DFT results

HSE06-D3(BJ) on r2SCAN+rVV10 geometries gives a two-layer MoSSe stack with atomic planes S, Mo, Se, Se, Mo, S from bottom to top, in AbA AbA stacking (under -2% biaxial strain, stacking listed bottom to top, anions in uppercase) (remark: not checked against measurements; sensitive to the layer spacing, which this method didn't relax) a relative energy with respect to AbA BcB stacking of 115.73 meV per unit cell.